Computed values

HSE06 run on near-interfacial V_O defect with one N atom added, a-SiO2 on a-InGaZnO4, 3.3 Å into the a-InGaZnO4 from interface 1 (remark: one site in one model; the glass itself may hold the carrier; includes a wider rearrangement of the stack; its depth differs with its charge; this method missed its lab check) finished: Et − Ev (+1/-1), a-InGaZnO4 = 2.14 eV